Calculated properties

[r²SCAN+rVV10] vacuum-separated Hf0.5Zr0.5O2 (111) slab containing 2 cation planes and constructed from the non-centrosymmetric orthorhombic structure (space group Pca2_1), polar axis along c, alternating Hf and Zr planes, 4 H2O adsorbed per 45 Å² surface cell on each side (remark: not checked against measurements; some molecules are loosely bound and turn easily; sensitive to the arrangement of H): E_vac at the face with positive polarisation charge referenced to E_vac at the face with negative polarisation charge = -0.31 eV, ionization energy shift with respect to the bare film (referenced to the bulk band edge, average of both faces) = -1.37 eV
[rev-vdW-DF2] Co(CO) on Co/Si-terminated CoSi(100) with 9.4 preadsorbed SiCl per nm², cell cross-section 1.17 nm^2 (remark: this method missed its lab check on clean surfaces; the layer rearranges into a higher form than its reference, and a lower one may exist): formation energy (reference phases: Co(s), CH4(g), H2O(g), H2(g)) = 1.56 eV, shift in adsorption energy vs. the clean surface (positive if weaker) = -0.14 eV
[ωB97M-V//ωB97X-D3(BJ)] gaseous SnCl3(NEtMe), name: trichloro(ethylmethylamido)tin (remark: not checked against measurements): VIE = 8.90 eV, vertical electron affinity EA_v = 0.44 eV, electron affinity E(optimized neutral) − E(optimized anion) = 1.94 eV, negative-ion vertical detachment energy = 3.24 eV
[PBEsol] 2-atom Pt cluster on the TiN(111) surface terminated with a monolayer of O substituting for the next N layer, no chemical reaction with the support (remark: the same calculation in r2SCAN+rVV10 missed its lab check; rests on an intact structure that is metastable against reacting with the surface; the heaped form may be barely stable, or a saddle; an idealized termination): energy of the heaped or upright form less the flat-lying form = 0.12 eV
[r²SCAN+rVV10] methylated a-SiO2 (SiOCH model) with 2.8 Si-CH3 and 1.4 OH per nm², H2O adsorbed on a full inhibitor layer of (dimethylamino)trimethylsilane (bound by SiMe3(NMe2) + H* → SiC3H9* + C2H7N; 0.7 per nm²), simulation cell cross-section 1.45 nm² (remark: this method missed its lab check on layers' densities and losses; one patch of a glass that a learned potential made; the slab may have a lower form): non-dissociative adsorption energy (negative if bound) = -0.35 eV
[r2SCAN] amorphous In-Ga mixed oxide with a molar In-to-Ga ratio of 1:1, O atom (bonded to 2 In and 1 Ga; 2.93 Å from the defect) at interstitial H (charge -1; as a hydroxyl; nearest metals Ga at 2.6 Å, In at 2.6 Å, In at 2.6 Å, In at 2.7 Å and In at 3.2 Å) (remark: such values missed their lab check; a learned potential made the glass; it may ionize in a larger cell; metals trap two of the electrons, and in HSE06 such forms are almost never as stable as charge +1): ¹⁷O C_Q = 5.83 MHz, asymmetry ηQ of the quadrupole coupling tensor = 0.29
[RPBE//rev-vdW-DF2] surface reaction cyclo[C(C(CH2)(CH3))CH(O)CHC(CH2)CHCH](a) → cyclo[C(C(CH2)2)CH(O)CHC(CH2)CHCH](a) + H(a) on the Ru(0001) facet (remark: not checked against measurements): ΔE of reaction with adsorbates at infinite separation = -0.56 eV
[RPBE on rescaled rev-vdW-DF2 geometries] Mo_Si defect 1.4 Å beneath the Si-terminated MnP-type RhSi(011) surface, crystal axes b, a, c in order of increasing length (remark: the same calculation in rev-vdW-DF2 missed its lab check on pure metals; a whole plane shifted sideways, so it may depend on the slab's size; reference state: a whole plane shifted sideways, so it may depend on the slab's size): energy of segregation from the corresponding site 4.2 Å deep to this site (negative if favorable) = -0.17 eV
[optB88-vdW//r²SCAN+rVV10] a-Si3N4 slab terminated by NH2 (4.3 nm⁻²) and NH (4.3 nm⁻²), reaction Mo(CO)6 → Mo(CO)5* + CO, simulation cell cross-section 1.16 nm² (remark: r2SCAN+rVV10 missed its lab check on barriers; its edge-sharing tetrahedra may be unusually reactive; one patch of a glass that a learned potential made; the slab has a lower form): surface reaction barrier starting from the adsorbed state = 1.05 eV, ETS relative to the separated reactants = 0.43 eV
[PBEsol] tantalum (space group Im-3m, #229), Li at a substitutional site (remark: this method missed its lab check): principal value of the isotropic elastic dipole tensor, P (positive = expansive) = -3.8 eV
[a collision-limit estimate on ωB97M-V//PBE0-D3(BJ)] the gas-phase reaction InH2(CF3) → InH(CF3) + H (remark: not checked against measurements): log₁₀ of the upper-bound high-pressure-limit rate coefficient in s⁻¹ at 200 °C = -16.7, log₁₀ of the upper-bound high-pressure-limit rate coefficient in s⁻¹ at 300 °C = -11.0, log₁₀ of the upper-bound high-pressure-limit rate coefficient in s⁻¹ at 400 °C = -6.9
[HSE06 ΔSCF on r²SCAN geometries] low-density a-InGaZnO4 model with ρ = 5.53 g·cm⁻³, O atom (neighbours Ga at 1.82 Å (which has 4 O), Zn at 2.02 Å (5 O), In at 2.08 Å (5 O); 2.38 Å from the defect) at an O vacancy (charge +2; the missing O was bonded to 1 In and 2 Ga; nearest metals In at 2.3 Å, Ga at 2.5 Å, Zn at 2.9 Å, Ga at 3.1 Å and Ga at 3.5 Å) (remark: not checked against measurements; a learned potential made the glass; without the cell's charged background, about 0.2 eV higher per unit of positive charge): EB(O 1s) − ⟨EB(O 1s, defect-free film)⟩ = 0.45 eV
[HSE06] wurtzite AlN (space group P63mc), S on N's site, in its lowest form at each charge (remark: not checked against measurements): charge-state transition level (+1/0) referenced to the VBM = 5.28 eV, shift per unit pressure of the (+1/0) defect level measured from the valence band edge, ET − EV = 15 meV/GPa, pressure coefficient of EC − ε(+1/0) = 29 meV/GPa
[r²SCAN+rVV10] Rh adatom on Ir(111), no chemical reaction with the support (remark: this method missed its lab check): adatom binding energy Eb, free-atom reference (positive = bound) = 4.49 eV
[PBEsol (partly with r²SCAN force constants) + T-matrix and Boltzmann transport] BN (space group F-43m), C on B's site, charge -1, C relaxed off the site, no free-carrier scattering, 1e20 defects/cm³ (remark: the same calculation in r2SCAN missed its lab check on dopants that give free carriers; the defect's scattering is probably a little low): phonon thermal conductivity at 200 K = 883 W m⁻¹ K⁻¹, phonon thermal conductivity at 400 K = 367 W m⁻¹ K⁻¹, phonon thermal conductivity at 600 K = 289 W m⁻¹ K⁻¹
[PBEsol] Si0.5Ge0.5(100)-(2×1), with one H on each dimer atom, band of the antisymmetric N-C stretch of CH3 bonded to N (mixed with the skeletal bend at Hf bonded to three N and Si; rock of CH3 bonded to N; 3 modes per cell) at the reacting site after the step Si-H* + Hf(NMe2)4 → Si-Hf(NMe2)3* + HNMe2, 1.2 nm² cell (remark: not checked against measurements; one random arrangement of the alloy; the product may have lower forms; rough, from few k-points): in-plane IR intensity per cell (x + y) = 100 km/mol
[r²SCAN molecular dynamics] uncovered Pt(111) substrate, one impact of a neutral 4 eV Xe atom, incidence angle 45° from the surface normal, impact parameters 0.92 and 1.05 Å to two top-layer Pt atoms, slab at 0 K, depth measured from the topmost host atom, positive inward (remark: one trajectory, not a mean): kinetic energy (KE) of the bombarding particle after 154.1 fs = 1.50 eV, kinetic energy (KE) of the bombarding particle after 178.1 fs = 1.72 eV, kinetic energy (KE) of the bombarding particle after 214.1 fs = 2.15 eV, kinetic energy (KE) of the bombarding particle after 250.1 fs = 2.27 eV, kinetic energy (KE) of the bombarding particle after 322.1 fs = 2.23 eV, kinetic energy (KE) of the bombarding particle after 358.1 fs = 2.20 eV
[r²SCAN on r²SCAN+rVV10 geometries] glassy ZrO2, one H2 molecule, site of lowest insertion energy in one supercell, nearest atom of the unperturbed glass 2.21 Å from its center, tightest contact H–O 2.28 Å (remark: not checked against measurements; a learned potential made the glass; bonds of the glass change; for the intact gas, which may also react with the glass): gas insertion energy E_ins (w.r.t. the free gas, negative for binding) = 0.39 eV
[detailed balance with unit sticking on optB88-vdW//rev-vdW-DF2] atomic Cl adsorbed on Al-terminated Al3Ta(110) (remark: the same calculation in rev-vdW-DF2 missed its lab check on binding energies): desorption rate constant at 200 °C, log10(k/s⁻¹) = -27.0, desorption rate constant at 300 °C, log10(k/s⁻¹) = -19.8, desorption rate constant at 400 °C, log10(k/s⁻¹) = -14.8
[rev-vdW-DF2//r²SCAN+rVV10] H-covered Ge(001)-2×1, reaction GeH4(g) + H* → GeH3* + H2(g) (exchange with a surface group; the molecule's Ge atom gives one of its own H atoms to the leaving group, and takes the surface's) at a surface Ge atom, 2.56 nm² cell (remark: not checked against measurements): adsorption energy before reaction (negative if bound) = -0.19 eV, net reaction energy including product desorption, from separated reactants to separated products = -0.47 eV, reaction energy ΔE, separated reactants → adsorbed products (before desorption) = -0.50 eV, desorption energy of the gas-phase product = 0.03 eV
[r²SCAN+rVV10] a-Al2O3 (7.2 OH/nm²), Si3H8 adsorbed, simulation cell cross-section 1.11 nm² (remark: not checked against measurements; includes a surface proton's move; one patch of a glass that a learned potential made; the slab has a lower form): non-dissociative adsorption energy (negative if bound) = -0.83 eV
[HSE06] cubic Y2O3 (space group Ia-3), interstitial O, charge -1, spin 1/2, about C1 symmetry, nucleus: Y with 7 O at 2.25 to 2.46 Å, 2.46 Å from the atom with the most spin (remark: this charge is never the stable one; the isotropic part lacks core polarization): ⁸⁹Y Fermi contact coupling a_iso = -0.43 MHz, axial component b of the ⁸⁹Y hyperfine tensor (where A∥ = a + 2b) = -1.61 MHz
[scalar-relativistic r²SCAN] isolated Cr⁰–As⁰ atom pair, lowest state found, φ defined by V(r) = (Z_1Z_2e²/4πε_0r)φ(r) (remark: not checked against measurements): screening function Φ(R = 0.6 Å) = 0.0375, screening function Φ(R = 0.7 Å) = 0.0263, screening function Φ(R = 0.8 Å) = 0.0188, screening function Φ(R = 0.9 Å) = 0.0132, screening function Φ(R = 1 Å) = 0.00926, screening function Φ(R = 1.1 Å) = 0.00644
[vdW-DF2] AlMe2(OiPr) adsorbed on bare Cu(111), molecular adsorbate, areal density 0.67 nm⁻²: length of the shortest adsorbate-to-surface O-Cu bond = 2.15 Å
[PBEsol] otherwise H-covered Si(001)-2×1, band of the Ge-H stretch of GeH bonded to three Si (one mode per cell) at the reacting site after the step Cl* + H* → HCl(g) (with one atom from each of two neighbouring top atoms that aren't dimerised (SiH-Cl and GeH-H); each site atom also has an outer H), 2.4 nm² cell (remark: the product may have lower forms): ⟨d⟩ of the stretching bonds = 1.546 Å
[PBE0-D3(BJ)//ωB97X-D3(BJ)] gaseous MnBr(CO)2, name: bromodicarbonylmanganese (remark: not checked against measurements): VIE = 7.63 eV, adiabatic IP = 7.17 eV, vertical electron affinity EA_v = 1.39 eV
[LC-ωPBE-D3(BJ)/SMD//B3LYP-D4] aqueous reaction HOOCCOOH + Zn(OH)(OIn(OH)2(H2O))(H2O)2 → In(OH)2(OC(O)(C(O)(OH)))(H2O) + Zn(OH)2(H2O)2, 1 M undissociated species in pure water, implicit solvent only (remark: checked against only a few measurements): free-energy change ΔG from reactants to products at 25 °C = 19.9 kJ mol⁻¹
[r2SCAN] aluminum (space group Fm-3m, #225), under (001)[110] shear, all other stress components relaxed: strain along the plane normal under 1.4% shear = 0.0 %, strain along the plane normal under 3.5% shear = 0.2 %, strain along the plane normal under 7% shear = 0.6 %, strain along the plane normal under 10.5% shear = 1.3 %, strain along the plane normal under 14% shear = 2.4 %, strain along the plane normal under 17.5% shear = 3.6 %
[LAK on r²SCAN geometries] amorphous In-Ga-Zn oxide (In:Ga:Zn = 2:2:1), O atom (bonded to 1 In and 2 Ga at 1.85 to 2.11 Å), defect-free, quenched sample 7 (remark: such values missed their lab check; a learned potential made the glass): ¹⁷O C_Q = 4.20 MHz
[HSE06 on r²SCAN+rVV10 geometries] tetragonal P42/nmc phase of ZrO2 with La (12.5% of cation sites) and Si (6.25% of cation sites), charge-balanced by vacancies on 3.12% of the O sublattice, zero pressure, one Zr26La4Si2O62 SQS (remark: the same calculation in r2SCAN+rVV10 missed its lab check; the polar phase is strongly distorted; the tetragonal cell is distorted, and is tetragonal only on average): energy above the polar orthorhombic phase (Pca2_1) = -61.4 meV per formula unit
[r²SCAN+rVV10 on rev-vdW-DF2 geometries] Mo(110) (clean surface), ordered monolayer of the thiol C2H6S (R-SH → RS* + ½ H2, R = ethyl), areal density 3.58 nm⁻², 1-molecule supercell (remark: not checked against measurements): energy change per molecule on reaction of the gas with the uncoated surface (negative if energy is released) = -2.80 eV, substrate work function before coating = 4.76 eV
[ωB97M-V/SMD//B3LYP-D4] aqueous oxidation of the Si-Si bond of SiH(GeH3)2-SiH3 (a cluster model of SiGe) by HO2⁻, 3 additional explicit water molecules, 1 M etchant, stepwise oxidation (remark: this method missed its lab check; the change with temperature is unreliable): Δ‡G at 80 °C (greatest increase from the reactants or any preceding local minimum) = 65.9 kJ mol⁻¹, log10(k_Eyring/s⁻¹) per bond at 80 °C with 1 mol/L etchant = 3.1